Simulation summary

monoclinic ZrO2 [No. 14], Te incorporated on the O sublattice (Te_O), charge 0, on the O site with 3 Zr at 2.05 to 2.16 Å, atom: Zr with 6 O at 2.04 to 2.42 Å and 1 Te at 2.61 Å, 2.6 Å from the defect
functional: r2SCAN
net Bader charge on Zr in the ground state: 2.45 e
Zr Bader charge variation ΔQ with respect to the perfect lattice: -0.21 e

ordered Hf0.5Zr0.5O2 [No. 7], C incorporated on the O sublattice (C_O), polar orthorhombic phase, alternating Hf/Zr (001) layers, charge state -2, O site coordinated by 2 Hf (2.12–2.24 Å) and 2 Zr (2.15–2.26 Å)
functional: r2SCAN
QTAIM charge of a single Zr atom 4.5 Å away from the defect centre: 2.65 e